Calculated properties

Crystal	System	Theory	Remark	Activation barrier (from the adsorbed state) [eV]	Transition-state energy (relative to the separated reactants) [eV]
Si(100)-(2×1), with one H on each dimer atom	reaction Si-H* + MoCp2H2 → Si-MoH2(C5H5)* + CpH (MoCp2H2 = bis(cyclopentadienyl)dihydridomolybdenum), 1.18 nm² cell	HSE06-D3(BJ)//r²SCAN+rVV10	r2SCAN+rVV10 missed its lab check on barriers; a higher saddle may lie on the way; a lower path may exist	1.46	0.82
α-cristobalite SiO2(101) with 4.9 single Si-OH groups per nm²	reaction O-Hf(NEtMe)3* + H2Se → O-Hf(NEtMe)2(SeH)* + HNEtMe (co-reactant's ligand exchange; following O-H* + Hf(NEtMe)4 → O-Hf(NEtMe)3* + HNEtMe; the grafted Hf is bonded to one O and one OH of the surface), lateral cell area of 1.63 nm²	HSE06-D3(BJ)//r²SCAN+rVV10	r2SCAN+rVV10 missed its lab check on barriers; a lower path may exist	0.65	0.13